At the HSE06 on r2SCAN geometries level, an O atom (bonded to 2 In, 1 Ga and 1 Zn; 2.96 Å from the defect) at interstitial H (charge -1; as a hydroxyl; nearest metals Ga at 2.4 Å, Ga at 2.5 Å, Zn at 2.8 Å, Ga at 2.9 Å and Ga at 3.1 Å) in glassy InGaZnO4 (remark: such values missed their lab check; a learned potential made the glass; metals trap two of the electrons, and in HSE06 such forms are almost never as stable as charge +1) shows a C_Q (e²qQ/h) of ¹⁷O of -3.49 MHz.